{"compound": "Na₃As", "space_group": "Pm3̄m, #221", "method": "r2SCAN+SOC", "average electron effective mass [m_0]": 0.20}